{"formula": "Sn (100) on rutile-structured TiO2 (100)", "xc": "r²SCAN+rVV10", "film–substrate separation [Å]": 2.51}
{"formula": "V3Pd–ZnO (10-10) interface", "xc": "r2SCAN", "interface energy [J/m²]": 1.14}
{"formula": "amorphous Si0.7Zr0.3O2/4H-SiC", "xc": "dielectric-dependent PBE0", "remark": "a learned potential made the glass", "calculated Eg of the dielectric [eV]": 8.192}
{"formula": "R-3m CdCN2(01-12) on F-43m SiC(110)", "xc": "r²SCAN+rVV10 with HSE06 band edges", "valence-band offset (CdCN2 minus SiC) [eV]": -0.23, "conduction-band offset (CdCN2 minus SiC) [eV]": 1.15}
{"formula": "BaZr0.5Sn0.5O3/BaSnO3 (substrate: LaInO3(001))", "xc": "a dielectric-dependent hybrid + spin-orbit coupling", "valence-band offset (BaZr0.5Sn0.5O3 minus BaSnO3) [eV]": -0.024, "calculated bandgap of BaZr0.5Sn0.5O3 [eV]": 6.595, "calculated bandgap of BaSnO3 [eV]": 3.041}
{"formula": "SnTe (100) (Fm-3m) with a TaB2 (10-12) (P6/mmm) overlayer", "xc": "r²SCAN+rVV10", "shortest interfacial contact distance [Å]": 2.89, "interface dipole Δ [eV]": -0.21}
{"formula": "film of crystalline NbAlC2 on amorphous ZrO2, with 7 interfacial O atoms per nm²", "xc": "r2SCAN", "remark": "a learned potential made the glass", "vacuum work function of the electrode cleaved from the insulator [eV]": 5.849}
{"formula": "P63/mmc V2AlC(0001) on R-3m Bi2GeTe4(0001)", "xc": "r²SCAN+rVV10", "remark": "this method failed a lab check: work of separation", "work of interfacial separation [J/m²]": 2.45}
{"formula": "Cd on Si(111)", "xc": "r2SCAN", "interface energy [J/m²]": 0.78}
{"formula": "Ir(111) on ZrSiO4(100) (zircon structure)", "xc": "r²SCAN+rVV10", "remark": "this method failed a lab check: a work of adhesion's change between two substrates", "work of separation (WoS) [J/m²]": 1.09, "work of adhesion Wad (at most 2γ_metal) [J/m²]": 1.09, "angle of contact [°]": 129}
{"formula": "CuGaS2", "sg": "I-42d, tetragonal", "xc": "r2SCAN", "remark": "a coarse k-mesh leaves it low", "optical relative permittivity ε_opt": 7.2, "experiment": "electronic permittivity 6.15 (298 K)"}
{"formula": "amorphous Ti0.9La0.1O1.95/GaN", "xc": "r²SCAN with hybrid band edges", "remark": "a learned potential made the glass", "valence-band offset (GaN minus Ti0.9La0.1O1.95) [eV]": 0.884}
{"formula": "MgAl2Se4/GeS vdW heterojunction", "xc": "r²SCAN+rVV10", "interlayer adhesion energy [meV Å⁻²]": 14.19, "interfacial distance [Å]": 3.499, "interface dipole Δ [eV]": -0.128}
{"formula": "film of NiRu on amorphous ZrO2", "xc": "r2SCAN", "remark": "a learned potential made the glass", "vacuum work function of the electrode cleaved from the insulator [eV]": 4.462, "unrelaxed work of separation [J/m²]": 1.981}
{"formula": "TiAl3–ZnO (000-1) interface", "xc": "r2SCAN", "interface energy [J/m²]": -3.31}
{"formula": "I4/mmm Pt2Si(112) on Cmcm ZrGe2(021)", "xc": "r²SCAN+rVV10", "work of interfacial separation [J/m²]": 2.31, "shortest interfacial contact distance [Å]": 2.40, "ΔΦ (Pt2Si relative to ZrGe2) [eV]": 0.65}